freestanding corundum-type Al2O3 (α phase, R-3c) nanosheet with (10-10) faces and a thickness of 13 cation layers, clean slab, indexed to a 4.8 × 4.8 × 13.0 Å bulk cell by r2SCAN+rVV10 (remark: not checked against measurements) => tensile surface stress along the 4.75 Å in-plane lattice vector (compression negative) 3.03 N/m, surface stress component perpendicular to the 4.75 Å axis (positive in tension) 4.83 N/m, absolute off-diagonal component of the surface stress tensor, with one axis along the 4.75 Å cell edge 0.00 N/m
freestanding rutile-type SnO2 (P42/mnm) nanosheet with (001) faces and a thickness of 11 cation layers, without adsorbed species by r2SCAN+rVV10 (remark: not checked against measurements) => tensile surface stress along the 4.75 Å in-plane lattice vector (compression negative) 2.76 N/m, surface stress component perpendicular to the 4.75 Å axis (positive in tension) 2.75 N/m, absolute off-diagonal component of the surface stress tensor, with one axis along the 4.75 Å cell edge 4.33 N/m